An O atom (bonded to 2 In, 1 Ga and 1 Zn; 2.93 Å from the defect) at an O vacancy holding one H (charge -1; as H on metal; the missing O was bonded to 2 In and 2 Zn; nearest metals Zn at 1.8 Å, In at 2.1 Å, Zn at 2.1 Å, In at 2.4 Å and Ga at 3.3 Å) in amorphous InGaZnO4 (cooled at 270 K/ps) was studied in DFT (r2SCAN) (remark: not checked against measurements; a learned potential made the glass; it may ionize in a larger cell; metals trap two of the electrons, and in HSE06 such forms are almost never as stable as charge +1; without the cell's charged background, about 0.2 eV higher per unit of positive charge; with the core hole its sign may differ), where its initial-state O 1s binding-energy shift (relative to its element's mean in the defect-free film) equals -0.04 eV and its initial-state O 1s binding-energy shift (relative to the same atom without the defect) equals 0.07 eV.